PBEsol gives the (11-20) surface of CuPt-type AgPt (8.3-Å-thick slab) a work function of 4.8 eV.